formula & case & method & remark & Zn 2p core-level binding energy shift relative to the Zn average in the defect-free film [eV] \\
\hline
underdense amorphous InGaZnO$_4$ of density 4.75 g/cm³ & Zn atom (neighbours O at 1.87, 1.94, 2.00 and 2.11 Å; nearest metal Ga at 2.88 Å), quenched sample no. 3, free of defects & HSE06 ΔSCF on r²SCAN geometries & not checked against measurements; a learned potential made the glass & -0.02 \\